DFT results

Within r²SCAN, Ta in #229 (under (110)[1-10] shear, all other stress components relaxed) is found to have a ΔV/V_0 at shear strain γ = 11.2% of 0.4 %, a ΔV/V_0 at shear strain γ = 11.8% of 0.4 % and a ΔV/V_0 at shear strain γ = 14% of 0.6 %.
SiO2 in #152 (α-quartz structure, uniaxial tension along [0001], all other stress components relaxed) was studied in r²SCAN (remark: past the first instability in r2SCAN), where its volumetric strain at a tensile strain of 47.5% equals 15.9 %.
Within r²SCAN, CoSi2 in #225 (CaF2-type, tensile loading along [100] at a fixed hydrostatic tensile stress of 2 GPa, remaining stresses relaxed, σ and ε referenced to the hydrostatic state) (remark: run without spin, though a magnetic state lies lower at the highest stress; past the first instability in r2SCAN) is found to have a volumetric strain at a tensile strain of 45% of 20.0 %, a volumetric strain at a tensile strain of 47.5% of 21.5 %, a volumetric strain at a tensile strain of 50% of 23.2 %, a volumetric strain at a tensile strain of 52.5% of 24.8 %, a volumetric strain at a tensile strain of 55% of 26.5 % and a volumetric strain at a tensile strain of 57.5% of 28.3 %.
Within r²SCAN, an ordered alloy with Sn on 1 of 16 Si sites in Si in Fd-3m (neutral Si15Sn cell of symmetry F-43m, in tension along [111], other stresses relaxed) is found to have a volumetric strain at a tensile strain of 1% of 0.7 %, a volumetric strain at a tensile strain of 2.5% of 1.7 %, a volumetric strain at a tensile strain of 5% of 3.5 %, a volumetric strain at a tensile strain of 7.5% of 5.3 %, a volumetric strain at a tensile strain of 10% of 7.2 % and a volumetric strain at a tensile strain of 12.5% of 9.2 %.